First-principles data

When As on Hf's site in monoclinic HfO2 (P21/c) (net spin 1 μB at charge -2 and 0 μB at charge -3) is calculated with r2SCAN meta-GGA (remark: one charge is never the lowest (negative U); the same atoms are lower as another defect; such energies were too low in their lab check), the E_opt (vertical), electron photoionization to the conduction band from charge -3 is 1.46 eV.